Computed values

Compound	Space group	System	Theory	Remark	Result	measured
niobium iron antimonide half-Heusler	-	-	LDA (VWN)	-	directionally averaged hole effective mass (harmonic mean) 0.941 m0	-
Na5Cl3I2	C2/m	-1% biaxial strain parallel to (001)	DFT (PBE)	doubtful	directionally averaged hole effective mass (harmonic mean) 1.091 m0	-
4H-silicon carbide	P63mc	input structure in space group P63mc	PBEsol+D3(BJ)	-	arithmetic mean of the Voigt and Reuss shear moduli 186.9 GPa; Young's modulus E in the Hill approximation 439.1 GPa; elastic stiffness constant C11 501.0 GPa; elastic stiffness constant C12 117.5 GPa; elastic stiffness constant C13 57.53 GPa	Young's modulus 480 GPa (4H, single crystal, 298 K, p-type layer, doubly-clamped beams, resonant beam frequency), C11 502 GPa (hexagonal (4H, 6H), single crystal, one value given for both 4H and 6H), C12 95 GPa (hexagonal (4H, 6H), single crystal, one value given for both 4H and 6H), C13 56 GPa (hexagonal (4H, 6H), single crystal, one value given for both 4H and 6H); SiC (α, P63mc): shear modulus 197 GPa
tungsten dinitride	Fd-3m	+1.5% [001] uniaxial strain	DFT (PBE)	-	theoretical density 4.453 g/cc; mean nearest-neighbour (NN) spacing 1.858 Å; distance from tungsten to the closest atom in its first coordination shell 1.858 Å; distance from tungsten to the furthest atom in its first coordination sphere 1.858 Å; average strain perpendicular to the loading direction -0.634 %	unstrained WN2 (phase not stated): density 7.7 g/cm³ (298 K)
TaMoS2Se2	P3m1	-	revTPSS	-	mean density of states in a window of roughly ±0.2 eV centred on EF 0.430 states/eV per atom	-
GaAl3PAs3	R3m	-2% biaxial strain parallel to (0001)	PET-MAD-S 1.6 (machine-learned potential)	-	volume 21.6 Å^3/atom	-
Pt2Al3	P-3m1	P = 12 GPa	r2SCAN meta-GGA	-	change in cell volume -5.954 %	-
WNb2Mo3Co7	R3m	-	PW91	-	computed E_gap 0.00 eV	-
Ti2Nb3MoN6	Cm	-	DFT (PBE)	-	mean Mo-site bond distance (CN = 6) 2.209 Å	-
Ag	Fm-3m	-	DFT (PBE)	-	K0 91 GPa	bulk modulus 105 GPa (adiabatic)
ZrMoSe8	P422	-	DFT (PBE)	-	volume 23.3 Å^3/atom	-
Hf3As2S3	P-62m	-	DFT (PBEsol)	-	ΔHf -1.16 eV/atom	-
Ga3Ni3P4Cl4	Imm2	constrained to the Fe3Ni3P4Cl4 lattice	DFT (PBE)	doubtful	mean density of states in a window of roughly ±0.4 eV centred on EF 0.285 states/eV per atom	-
PZT 50/50	Amm2	-	MACE-MPA-0 (machine-learned potential)	doubtful: it relaxed to a cell whose proportions differ from the given one's by over 8%	volume 14.9 Å^3/atom	-
LiPt3	Pm-3m	-	DFT (PBEsol)	-	K0 214 GPa	-
PbMnTi2O6	P4/mmm	-	r2SCAN meta-GGA	-	magnetic moment 0.50 μ_B/atom	-